Calculated properties

| Formula | Space group | Method | Remark | Result |
|---|---|---|---|---|
| orthorhombic Y-Pt-Cu compound Y2PtCu3 | Pmm2 | DFT-r2SCAN | - | volume-normalized absorption cross section of a small nanosphere in water (400–700 nm) 22 μm²/μm³; volume-normalized absorption cross section of a small nanosphere in water (700–1350 nm) 4.7 μm²/μm³ |
| rhombohedral Sr2GeI6 | R-3m | r2SCAN+rVV10 | - | nearest-neighbour bond length d(Ge–I) 3.08 angstrom; nearest-neighbour bond length d(Sr–I) 3.25 angstrom |
| rhombohedral BaNbF6 (barium niobium fluoride) | R-3m | r2SCAN shifted to the HSE06 gap | - | refractive index in the long-wavelength limit 1.39; ε∞ 1.94; refractive index n (λ = 589 nm) 1.42; static electronic birefringence 0.010; Δn at 589 nm 0.019; energy at which direct absorption first reaches 1 per micrometre 2.37 eV |
| tetragonal Mo3P (molybdenum phosphide) | I-42m | DFT-r2SCAN | - | Mo 4d orbital occupancy per atom 5.3; occupied Mo 4d band centre relative to EF -2.96 eV; P 3p orbital occupancy per atom 3.4; occupied P 3p band centre relative to EF -5.67 eV |
| tetragonal PrTbO2Br2 | P4mm | r2SCAN+rVV10 shifted to the HSE06 gap | 4f levels left out | energy at which direct absorption first reaches 1 per micrometre 5.73 eV; computed optical absorption onset relative to Eg 0.28 eV; energy at which direct absorption first reaches 10 per micrometre 6.25 eV; linear absorption coefficient (direct transitions, 589 nm) 0.00 per μm; ideal PCE at 0.5 μm absorber thickness (direct transitions only) 0.0 % |
| rhombohedral Sr2HgI4 (strontium mercury iodide) | R-3m | r2SCAN+rVV10 | - | m* of holes parallel to the (001) plane 8.9 m_e; c-axis hole effective mass 2.0 m_e |
| tetragonal Y-Pd-Cu-Sn compound Y2Pd3CuSn4 | P-4m2 | DFT-r2SCAN | - | Y 4d contribution to N(EF) in states per eV per Y atom 0.69; Pd 4d contribution to N(EF) in states per eV per Pd atom 0.21; Cu 3d contribution to N(EF) in states per eV per Cu atom 0.11; Sn 5s contribution to N(EF) in states per eV per Sn atom 0.064; Sn 5p contribution to N(EF) in states per eV per Sn atom 0.37 |
| orthorhombic Tm3O4Cl | Cmcm | r2SCAN shifted to the HSE06 gap | 4f levels left out | energy at which direct absorption first reaches 1 per micrometre 6.19 eV; computed optical absorption onset relative to Eg 0.46 eV; energy at which direct absorption first reaches 10 per micrometre 6.86 eV; linear absorption coefficient (direct transitions, 589 nm) 0.00 per μm; ideal PCE at 0.5 μm absorber thickness (direct transitions only) 0.0 % |
| hexagonal Ti4GaSbN2 | P-6m2 | DFT-r2SCAN | - | unscreened intraband plasma energy 4.07 eV; lowest bare plasma energy over all polarisations 2.05 eV; lowest plasmon frequency 16.10 eV; plasmonic quality factor −ε1/ε2 at 633 nm 0.01; percentage of solar radiation absorbed by an opaque slab 41 %; visible light transmittance of a 10 nm film 22 % |
| tetragonal Nb2WFe5B2 (niobium tungsten iron boride) | P4/mbm | DFT-r2SCAN | - | zz component of the B electric-field-gradient tensor in its principal axis system -0.27 ×10²¹ V/m²; quadrupole asymmetry parameter for boron 0.34; modulus of the boron nuclear quadrupole coupling e²Qq/h 0.264 MHz; frequency of the uppermost B NQR line 0.134 MHz |
| La14MgSn | P4/mmm | DFT-r2SCAN | - | net magnetization 0.00 μ_B/atom |
| FeCu5 | C2/m | DFT-r2SCAN | - | average Fe Bader charge 0.33 e; average Cu Bader charge -0.07 e |
| Zr5RuRh4 | P4/mmm | DFT-r2SCAN | - | dip position in the reflection spectrum 490 nm; minimum reflectance of the dip 36 % |
| orthorhombic NiTeSe | Pmn2_1 | DFT-r2SCAN | - | N(EF) 0.073 per eV per atom |
| cubic Sr2IrTaO6 (strontium iridium tantalum oxide) | Fm-3m | DFT-r2SCAN | - | mean Bader atomic volume of strontium 16.1 Å3; mean Bader atomic volume of iridium 12.5 Å3; mean Bader atomic volume of tantalum 8.7 Å3; mean Bader atomic volume of oxygen 12.3 Å3 |
| tetragonal MgPd7As2Te2 | I4/mmm | DFT-r2SCAN | - | intraband plasma frequency 4.01 eV; Fermi velocity vF (rms) 5.14 ×10⁵ m/s; ρ0 × λ 17.2 ×10⁻¹⁶ Ω m²; minimum plasma frequency 2.90 eV; plasma frequency along the direction where it is highest 4.47 eV; ρλ product along the best axis 14.5 ×10⁻¹⁶ Ω m² |
| Sc4ZrIr5 | P4/mmm | DFT-r2SCAN | - | imaginary part of the interband dielectric function at 3 eV 9.2; imaginary part of the interband dielectric function at 5 eV 18 |
| tetragonal Y4NiB14 (yttrium nickel boride) | P4/mnc | DFT-r2SCAN | - | unscreened intraband plasma energy 2.42 eV; lowest bare plasma energy over all polarisations 2.18 eV; lowest plasmon frequency 18.88 eV; percentage of solar radiation absorbed by an opaque slab 50 %; visible light transmittance of a 10 nm film 40 %; spectral extent of optical hyperbolicity 0.00 eV |
| orthorhombic Sc-Ag-Zn compound ScAg7Zn5 | Imm2 | DFT-r2SCAN | - | intraband plasma frequency 4.97 eV; Fermi velocity vF (rms) 6.25 ×10⁵ m/s; ρ0 × λ 13.4 ×10⁻¹⁶ Ω m²; minimum plasma frequency 4.60 eV; plasma frequency along the direction where it is highest 5.46 eV; ρλ product along the best axis 11.6 ×10⁻¹⁶ Ω m² |
| tetragonal Y-Ru-Bi compound Y5Ru2Bi | I4/mcm | DFT-r2SCAN | - | nearest-neighbour bond length d(Y–Ru) 2.87 angstrom; nearest-neighbour bond length d(Y–Bi) 3.35 angstrom |
| hexagonal Mg-Cu compound MgCu3 | P6_3/mmc | DFT-r2SCAN | - | spectral extent of optical hyperbolicity 0.00 eV; average interband dielectric loss factor ε″ over the 800–2500 nm band 27 |
| monoclinic La-Mg-Rh compound La4Mg3Rh2 | P2/m | DFT-r2SCAN | - | N(EF) 0.63 per eV per atom |
| Co5Si | P4/mmm | DFT-r2SCAN | - | spectral extent of optical hyperbolicity 0.00 eV; average interband dielectric loss factor ε″ over the 800–2500 nm band 41 |
| monoclinic Ag-In-Ga compound AgIn6Ga2 | C2/m | DFT-r2SCAN | - | imaginary part of the interband dielectric function at 3 eV 7.0; imaginary part of the interband dielectric function at 5 eV 1.5 |
| monoclinic SrBrCl | P2_1/m | DFT-HSE06 | - | computed direct gap Eg^dir 6.27 eV; computed band gap with SOC 6.12 eV; computed minimum direct band gap with spin-orbit coupling 6.12 eV |
| hexagonal ScRhP (scandium rhodium phosphide) | P-62m | DFT-r2SCAN | - | dip position in the reflection spectrum 570 nm; minimum reflectance of the dip 41 % |
| tetragonal Sc-Mg-Tc compound Sc2Mg2Tc | I4/mmm | DFT-r2SCAN | - | unscreened intraband plasma energy 4.19 eV; lowest bare plasma energy over all polarisations 3.90 eV; lowest plasmon frequency 12.01 eV; plasmonic quality factor −ε1/ε2 at 633 nm 0.11; percentage of solar radiation absorbed by an opaque slab 40 %; visible light transmittance of a 10 nm film 25 % |
| Ni(NH2SO3)2·4H2O | P-1 | r2SCAN+U+rVV10 | - | mean Bader atomic volume of nitrogen 13.0 Å3; mean Bader atomic volume of hydrogen 2.1 Å3; mean Bader atomic volume of nickel 9.1 Å3; mean Bader atomic volume of sulfur 4.0 Å3; mean Bader atomic volume of oxygen 16.8 Å3 |
| Ca(NH3)2(BH4)2 | Pbcn | r2SCAN+rVV10 | - | electron effective mass me* along the a direction 0.60 m_e; electron mass parallel to the c-axis 0.87 m_e; b-axis electron effective mass 0.92 m_e |
| rhombohedral Ba2Pd6GeAs | R-3m | DFT-r2SCAN | metallic, and in good metals electrons carry most of the heat | K/μ 3.80; longitudinal elastic wave velocity (vl) 3.91 km/s; transverse speed of sound 1.73 km/s; average speed of sound 1.95 km/s; θD 208 K; minimum lattice thermal conductivity 0.53 W m-1 K-1 |
| InNbO4 | Cmcm | r2SCAN+SOC | - | spin splitting ΔEVB 0.00 meV; linear-in-k valence-band spin-splitting parameter 0.00 eV Å; spin splitting ΔCB 0.00 meV; spin-splitting coefficient αCB 0.00 eV Å |
| triclinic C6H11N3O6 | P-1 | r2SCAN+rVV10 | - | enthalpy of formation -0.44 eV per atom |